Cd4 In8 Pt5 in No. 38, (111) face
functional: r2SCAN
surface energy per unit area: 0.8 J/m^2

WSi2B2 in Aea2, (010) surface
functional: r2SCAN
surface energy per unit area: 1.9 J/m^2

As1 Li1 Mn1 in No. 129, (101) face
functional: r2SCAN
surface energy per unit area: 0.6 J/m^2

WMn5Al2 in P4/mmm, (111) surface
functional: r2SCAN
surface energy per unit area: 2.0 J/m^2

At6 Cd1 Fr2 Sr1 in No. 14, (011) face
functional: r2SCAN+rVV10
surface energy per unit area: 0.2 J/m^2

half-Heusler ScPdBi, (331) face
functional: r2SCAN
remark: may be polar
surface energy per unit area: 1.3 J/m^2

orthorhombic dicalcium silicide, (100) face
functional: r2SCAN
surface energy per unit area: 0.8 J/m^2

Ge1 Ni9 in No. 83, (100) face
functional: PBEsol
surface energy per unit area: 2.4 J/m^2

B4 Ni3 Pt1 Ta4 in No. 6, (10-2) face, non-spin-polarized
functional: r2SCAN
surface energy per unit area: 3.2 J/m^2

Fe7 Ge1 in No. 12, (001) face
functional: r2SCAN+rVV10
surface energy per unit area: 2.5 J/m^2

O6 Sc3 Y1 in No. 11, (30-1) face
functional: r2SCAN
surface energy per unit area: 1.2 J/m^2

Co1 Pd1 Si1 in No. 189, (21-31) face
functional: r2SCAN
surface energy per unit area: 1.7 J/m^2